First-principles data

[GFN1-xTB (tight binding)] rhombohedral Ga₃Al₂P₃As₂ in No. 160: elastic constant C44 = 30.53 GPa, Poisson's ratio (Hill average) = 0.275, Vickers hardness (empirical estimate) = 5.177 GPa, longitudinal speed of sound in a polycrystal = 5.425 km/s, transverse speed of sound in a polycrystal = 3.022 km/s, elastic Debye temperature = 355.5 K
[MACE-MPA-0 (machine-learned potential)] PdNiSi in P3m1: elastic constant C44 = 49.21 GPa, Poisson's ratio (Hill average) = 0.370, longitudinal speed of sound in a polycrystal = 4.958 km/s, transverse speed of sound in a polycrystal = 2.252 km/s, elastic Debye temperature = 317.5 K
[SevenNet-0 (machine-learned potential)] Cd3ZnSe2Te2 in P3m1: elastic constant C44 = 10.23 GPa, Poisson's ratio (Hill average) = 0.370, longitudinal speed of sound in a polycrystal = 3.172 km/s, transverse speed of sound in a polycrystal = 1.442 km/s, elastic Debye temperature = 153.6 K
[SevenNet-0 (machine-learned potential)] tetragonal Mn₂Co₃Ni₃ in No. 99: elastic constant C44 = 65.52 GPa, Poisson's ratio (Hill average) = 0.302, longitudinal speed of sound in a polycrystal = 4.456 km/s, transverse speed of sound in a polycrystal = 2.373 km/s, elastic Debye temperature = 353.0 K
[PET-OMat-S (machine-learned potential)] PdPtSi in P-62m: elastic constant C44 = 75.69 GPa, Poisson's ratio (Hill average) = 0.374, longitudinal speed of sound in a polycrystal = 4.570 km/s, transverse speed of sound in a polycrystal = 2.053 km/s, elastic Debye temperature = 281.1 K
[GGA-PBE] Rh in Fm-3m: elastic constant C44 = 187.9 GPa, Poisson's ratio (Hill average) = 0.249, longitudinal speed of sound in a polycrystal = 6.183 km/s, transverse speed of sound in a polycrystal = 3.576 km/s, elastic Debye temperature = 489.8 K [measured: C44 = 184 GPa (single crystal), Poisson's ratio = 0.26 (fcc), longitudinal speed of sound = 6 km/s, transverse speed of sound = 3470 m/s, Debye temperature = 480 K (low-temperature value)]
[MACE-MPA-0 (machine-learned potential)] tetragonal Fe₄Pt₅Ni₇ in No. 115: elastic constant C44 = 120.2 GPa
[MACE-MPA-0 (machine-learned potential)] Ga2Al3P2As3 in R3m: elastic constant C44 = 33.48 GPa